Simulation summary

| formula | space group | case | theory | remark | frequency of resonant phonon scattering [THz] |
|---|---|---|---|---|---|
| α-alumina | - | Bi on the Al site, neutral charge state | HSE06 (partly with r²SCAN force constants) + T-matrix | not checked against measurements | 2.8 |
| beta-silicon carbide | - | I on the C site, q = +3 | r²SCAN + T-matrix | not checked against measurements; the defect's scattering is probably a little low; a weak resonance can come from the cell's size | 4.0 |
| Si (silicon) | - | substitutional N dopant, q = -1, N displaced from the lattice site after relaxation | HSE06 (partly with r²SCAN force constants) + T-matrix | not checked against measurements; from a small supercell, whose images affect the defect strongly | 2.8 |
| C (carbon) | Fd-3m, No. 227 | substitutional W dopant, charge state +1, 1 unpaired electron | HSE06 (partly with r²SCAN force constants) + T-matrix | not checked against measurements; leaves out scattering by the defect's spin or reorientation; rough, as its electronic state depends on the k-points; the force constants are rough | 3.5 |
| AlSb | F-43m | C on Al's site, charge +1 | PBEsol (partly with r²SCAN force constants) + T-matrix | not checked against measurements; the defect's scattering is probably a little low; a weak resonance can come from the cell's size | 2.9 |
| zinc-blende InAs | F-43m | interstitial Si, charge +2 | HSE06 (partly with r²SCAN force constants) + T-matrix | not checked against measurements; the defect's scattering is probably a little low; a weak resonance can come from the cell's size | 2.8 |
| zinc-blende GaAs | F-43m | C on Ga's site, neutral, 1 unpaired electron | r²SCAN + T-matrix | not checked against measurements; leaves out scattering by the defect's spin or reorientation; the change in the bonds probably reaches beyond the atoms calculated | 3.5 |
| zinc-blende GeSi | - | Cr on the Si site, ordered structure, neutral charge state, 2 unpaired electrons | PBEsol (partly with r²SCAN force constants) + T-matrix | not checked against measurements; leaves out scattering by the defect's spin or reorientation; from a small supercell, whose images affect the defect strongly; the real, disordered material conducts heat much less well | 2.0 |
| InP (indium phosphide) | - | Fe on the In site, q = -1, spin state 2S = 4 | r²SCAN + T-matrix | not checked against measurements; the defect's scattering is probably a little low; a weak resonance can come from the cell's size; leaves out scattering by the defect's spin or reorientation | 2.9 |
| BN | F-43m | Cl on N's site, charge +1, 1 unpaired electron | r²SCAN + T-matrix | not checked against measurements; the defect's scattering is probably a little low; a weak resonance can come from the cell's size; leaves out scattering by the defect's spin or reorientation | 11 |
| GaP (gallium phosphide) | - | P vacancy, q = +1 | HSE06 (partly with r²SCAN force constants) + T-matrix | not checked against measurements; the defect's scattering is probably a little low; a weak resonance can come from the cell's size; a lower structure may have been missed; this charge state may not be the stable one; rough, as an atom is too loosely held to be harmonic | 1.2 |
| AlN (aluminum nitride) | - | Bi on the Al site, neutral charge state | r²SCAN + T-matrix | not checked against measurements | 2.3 |
| MgO (magnesium oxide) | - | Ce on the Mg site, q = +2 | PBEsol (partly with r²SCAN force constants) + T-matrix | not checked against measurements; the defect's scattering is probably a little low; a weak resonance can come from the cell's size | 3.9 |
| wurtzite GaN | P63mc | interstitial O, charge +1, 1 unpaired electron | HSE06 (partly with r²SCAN force constants) + T-matrix | not checked against measurements; the defect's scattering is probably a little low; a weak resonance can come from the cell's size; leaves out scattering by the defect's spin or reorientation; from a small supercell, whose images affect the defect strongly | 3.7 |
| β-Ga2O3 | C2/m | vacancy on O's site, threefold (two octahedral Ga neighbors) O site, neutral | r²SCAN + T-matrix | not checked against measurements; a lower structure may have been missed; this charge state may not be the stable one | 1.4 |
| β-Si3N4 | P63/m | Zn on Si's site, charge -2 | r²SCAN + T-matrix | not checked against measurements; the defect's scattering is probably a little low; a weak resonance can come from the cell's size; this method makes the pure crystal's conductivity far too high | 4.8 |